Computed values

* Ga1 In3 P3 Sb1 (#25), [001], [100] shear strain component = +3.38%: DFT (PBEsol) mean distance to the nearest neighbour 2.498 Å, shortest distance from Sb to its first shell of neighbours 2.735 Å, longest distance from Sb to its first shell of neighbours 2.761 Å
* Mo1 Se3 Te1 V1 (#156), keeping the WMoSe₃Te lattice: rev-vdW-DF2 mean distance to the nearest neighbour 2.548 Å, mean distance from the V site to its 6 nearest neighbours 2.581 Å
* As1 Bi4 I1 O4 (#12), uniaxially strained by +1.5% along [001], zero transverse strain: DFT (r2SCAN) mean distance to the nearest neighbour 2.421 Å, shortest distance from Bi to its first shell of neighbours 2.191 Å, longest distance from Bi to its first shell of neighbours 2.464 Å
* tantalum niobium nitride (TaNbN) (#156), uniaxially strained by +1% along [0001], zero transverse strain: DFT (PBEsol) mean distance to the nearest neighbour 2.159 Å, shortest distance from N to its first shell of neighbours 2.154 Å, longest distance from N to its first shell of neighbours 2.167 Å
* PbTiO3 (Pm-3m), on the lattice of CaTiO3: DFT (PBE) mean distance to the nearest neighbour 2.100 Å, mean distance from the Pb site to its 12 nearest neighbours 2.742 Å
* tungsten molybdenum telluride (WMoTe₄), 2D slab, biaxially strained in plane by +1.6%: DFT (PBE) mean distance to the nearest neighbour 2.743 Å, height between the outermost atoms 3.576 Å, shortest distance from Mo to its first shell of neighbours 2.742 Å, longest distance from Mo to its first shell of neighbours 2.744 Å
* kyanite (Al2SiO5) (P-1), +3% uniaxial strain along [001], other dimensions held: DFT (PBE) mean distance to the nearest neighbour 1.745 Å, shortest distance from O to its first shell of neighbours 1.643 Å, longest distance from O to its first shell of neighbours 2.036 Å
* Pd-Fe compound Pd₃Fe (#221), keeping the Ni₃Fe lattice: DFT (PBEsol) mean distance to the nearest neighbour 2.465 Å, mean distance from the Pd site to its 12 nearest neighbours 2.465 Å
* Re-Cu-Zn compound Re₃CuZn₄ (#229), keeping the Mn₃CuZn₄ lattice: DFT (PBE) mean distance to the nearest neighbour 2.607 Å, mean distance from the Re site to its 8 nearest neighbours 2.607 Å
* boron nitride (#187), [11̄00], [0001] shear strain component = +0.75%: rev-vdW-DF2 mean distance to the nearest neighbour 1.449 Å, shortest distance from B to its first shell of neighbours 1.449 Å, longest distance from B to its first shell of neighbours 1.450 Å
* Mg1 Mn1 S1 Se1 (#25), keeping the MgZnSSe lattice: DFT (PBE) mean distance to the nearest neighbour 2.440 Å, mean distance from the Mn site to its 4 nearest neighbours 2.457 Å
* lanthanum nickel lithium antimonide (La₂NiLiSb₄) (#115), under biaxial strain of +2% in the (100) plane, other dimensions fixed: DFT (PBE) mean distance to the nearest neighbour 2.950 Å, shortest distance from Ni to its first shell of neighbours 2.633 Å, longest distance from Ni to its first shell of neighbours 2.655 Å
* cobalt nickel silicide (Co₄NiSi₁₀) (#166), [11̄00], [0001] shear strain component = +4.5%: DFT (r2SCAN) mean distance to the nearest neighbour 2.284 Å, shortest distance from Ni to its first shell of neighbours 2.305 Å, longest distance from Ni to its first shell of neighbours 2.362 Å
* Al7 N4 P3 (#160), keeping the Ga₇N₄P₃ lattice: DFT (PBEsol) mean distance to the nearest neighbour 2.041 Å, mean distance from the Al site to its first shell of neighbours 2.112 Å
* Pb1 S4 Si1 Zn1 (#160), under biaxial strain of -1.5% in the (0001) plane, other dimensions fixed: PBE+D3(BJ) mean distance to the nearest neighbour 2.403 Å, shortest distance from Zn to its first shell of neighbours 2.228 Å, longest distance from Zn to its first shell of neighbours 2.441 Å
* Br1 Li1 Se4, 2D slab: DFT (PBEsol) mean distance to the nearest neighbour 2.601 Å, height between the outermost atoms 7.631 Å, lattice constant a 3.679 Å, mean distance from the Se site to its first shell of neighbours 2.601 Å